Crystal  Space group  Case  Functional  Remark  Result
InBi4Se7  P-3m1  neutral Se vacancy (site 2 of 4), 36-atom cell  optPBE-vdW  -  density of states N(E) averaged over approximately E_F ± 0.4 eV 0.192 states/eV per atom
ordered In0.4Ga0.2Al0.4As  Imm2, No. 44  neutral lithium interstitial, 30-atom cell, μ_i = μ_i(pure element)  DFT (r2SCAN)  doubtful  ΔE_f 0.35 eV
ordered Si0.5Ge0.5O2  Cmmm, No. 65  (010) slab, 9.2 Å thick  r2SCAN+rVV10  -  E_vac − E_VBM 7.89 eV
Rh-Al compound Rh8Al  I4/mmm, No. 139  (110) slab, 17.0 Å thick  DFT (r2SCAN)  -  calculated VBM–CBM gap 0.00 eV
Gd2CuS2Te2O14  P-1, No. 2  neutral oxygen-site vacancy (site 7 of 7), 42 atoms/cell  DFT (r2SCAN)  -  total magnetization of the cell 30 Bohr magnetons; largest atomic spin magnetic moment 6.940 Bohr magnetons
PtTe (platinum telluride)  R-3m, No. 166  germanium on the platinum site, 1 in every 14 substituted  rev-vdW-DF2  doubtful: it includes the strain energy of another functional's geometry  ΔE_sub 0.76 eV
Mg-Pd-Zn compound MgPd6Zn5  Cmmm, No. 65  neutral zinc-site vacancy (site 3 of 3), 36 atoms/cell  DFT (r2SCAN)  -  average outward relaxation of the first-neighbor shell around the defect -0.031 Å; max. displacement of host atoms 0.057 Å
manganese monoboride  I41/amd, No. 141  titanium on the manganese site, 1 in every 16 substituted  r2SCAN+rVV10  doubtful: it includes the strain energy of another functional's geometry  ΔE_sub -0.32 eV
orthorhombic MnNiGe  -  -  N12  -  magnetization M 0.97 Bohr magnetons per atom
Y-Pd-Ag compound Y2PdAg  P4/mmm, No. 123  (110) slab, 9.9 Å thick  hybrid DFT (HSE06)  doubtful: it includes the strain energy of another functional's geometry  E_surf 1.00 J/m²
ScVO3  Pnma  (001) surface, 5.0 Å film  hybrid DFT (HSE06)  -  conduction band minimum below the vacuum level 2.79 eV
Zn-Ga-Al compound ZnGa4Al5  P-1, No. 2  tin on the gallium site (site 2 of 2), 1 in every 20 substituted  DFT (LDA)  doubtful: it includes the strain energy of another functional's geometry  ΔE_sub 0.55 eV
Ag-Cu compound AgCu4  P4/nmm, No. 129  -  DFT (r2SCAN)  -  density of states N(E) averaged over approximately E_F ± 0.4 eV 0.291 states/eV per atom
Mg-Ag-Cu compound Mg3AgCu2  P4/mmm, No. 123  (110) slab, 8.8 Å thick  DFT (r2SCAN)  doubtful  density of states N(E) averaged over approximately E_F ± 0.2 eV 0.377 states/eV per atom
HfIrRhSn  I-4m2  Zr substituting for Hf, 1 in 8  DFT (r2SCAN)  -  cell parameter a 4.230 Å; lattice parameter c 7.518 Å; average bond length at the dopant site (12 nearest neighbors) 2.893 Å; relative change in mean atomic volume 0.181 %
Ca2CdSb2  Pnma  (100) surface, 10.7 Å film  hybrid DFT (HSE06)  -  calculated minimum vertical band gap 1.287 eV
Cu-Ga-Al compound CuGa4Al  I4/mcm, No. 140  indium on the gallium site, with 12.5% indium  hybrid DFT (HSE06)  -  density of states N(E) averaged over approximately E_F ± 0.4 eV 0.234 states/eV per atom
zirconium orthogermanate  I41/a, No. 88  nickel on the germanium site, 1 in every 4 substituted  N12  -  total magnetization of the cell 2 Bohr magnetons; largest atomic spin magnetic moment 1.077 Bohr magnetons
Co-Pt-Cu compound Co2Pt2Cu3  R3m, No. 160  -  DFT (r2SCAN)  -  cell parameter a 2.643 Å; lattice parameter c 44.46 Å
Ca-La-Zn compound CaLa2Zn  Immm, No. 71  neutral lanthanum-on-zinc antisite defect, 36 atoms/cell  HISS  -  density of states N(E) averaged over approximately E_F ± 0.4 eV 0.729 states/eV per atom
ordered Hf0.75Zr0.25TiMnRu  P-43m, No. 215  -  DFT (r2SCAN)  doubtful  density of states N(E) averaged over approximately E_F ± 0.4 eV 0.725 states/eV per atom; spin polarization near the Fermi level -65.51 %; highest Gamma-point phonon wavenumber of the calculated cell 249.5 cm-1; largest atomic spin magnetic moment 1.732 Bohr magnetons; orbital magnetic moment of the most magnetic element 0.020 Bohr magnetons; ΔH_mix relative to ZrTiMnRu (F-43m) and HfTiMnRu (F-43m) 0.683 meV/atom
Sr-In-Bi compound Sr2In3Bi2  C2/m, No. 12  (110) slab, 4.7 Å thick  optB88-vdW  doubtful  density of states N(E) averaged over approximately E_F ± 0.2 eV 0.419 states/eV per atom
Mn2SCl2  C2/m  neutral Mn vacancy, 30-atom cell  optB88-vdW  -  total magnetization of the cell 3.001 Bohr magnetons; largest atomic spin magnetic moment 4.276 Bohr magnetons
ordered Ga0.2Al0.8P0.8Sb0.2  C2, No. 5  -  DFT-PBEsol  -  cell volume per atom 21.9 Å³/atom